According to r2SCAN on HSE06 geometries, Mg on Al's site next to Zr on Al's site in alpha-Al2O3 (R-3c) (charge +1, spin 1/2, about C1 symmetry, nucleus: Al with 6 O at 1.85 to 1.95 Å, 3.28 Å from the atom with the most spin) (remark: the isotropic part lacks core polarization) has an isotropic ²⁷Al hyperfine coupling a of -9.38 MHz and an axial ²⁷Al hyperfine coupling b (A∥ = a + 2b) of 0.63 MHz.
At the PBEsol on HSE06 geometries level, Al_Ge-Hf_Ge in α-quartz GeO2 (charge 0, spin 1/2, about C1 symmetry, nucleus: Al with 4 O at 1.71 to 1.81 Å, part of the defect, 1.81 Å from the atom with the most spin) (remark: HSE06, which gave the structure, may spread the hole too far; the isotropic part lacks core polarization) shows an isotropic ²⁷Al hyperfine coupling a of -26.2 MHz and an axial ²⁷Al hyperfine coupling b (A∥ = a + 2b) of 0.45 MHz.